Calculated properties

We ran HSE06 hybrid DFT on the (11-20) surface plane of InAl3Sb4 (R3m, No. 160) (8.8 Å thick film) and found that its calculated VBM–CBM gap is 1.3 eV.
When neutral V_Zr in Zr2In9 (P-3, No. 147) (in the indium-rich limit, using a cell of 33 atoms) is calculated with HSE06 hybrid DFT (remark: doubtful: it includes the strain energy of another functional's geometry), the energy of formation is 0.2 eV.
When Cr substituting for Cd in CdCN2 (R-3m) (1 in 8) is calculated with BEEF-vdW, the net magnetic moment of the simulation cell (spin only) is 4.002 μB and the largest local magnetic moment (spin contribution) is 3.608 μB.
We ran r2SCAN meta-GGA on neutral Vac_V (site 2 of 2) in V5RuSi2 (P-4m2, No. 115) (32-atom simulation cell, with respect to the elemental phases) and found that its energy of formation is 3.1 eV.
When neutral V_Si (site 3 of 11) in Ge4Si11C (Cm, No. 8) (32 atoms per supercell) is calculated with HSE06 hybrid DFT, the density of states N(E) averaged over approximately E_F ± 0.4 eV is 0.103 states/eV per atom.
When LaY4Al5 (P4/mmm) is calculated with r2SCAN+SOC, the density of states N(E) averaged over approximately E_F ± 0.2 eV is 0.354 states/eV per atom.
When the (100) surface plane of TlSe-type InGaSe2 (4.0 Å thick film) is calculated with HSE06 hybrid DFT, the calculated minimum direct band gap is 0.364 eV.
We ran DFT (PBEsol) on the (11-20) surface of PtPdNi2 (R-3m) (8.0 Å film) and found that its average nearest-neighbor distance is 2.497 Å, its distance between the top and bottom atomic planes of the slab is 6.698 Å and its separation of the closest pair of atoms is 2.425 Å.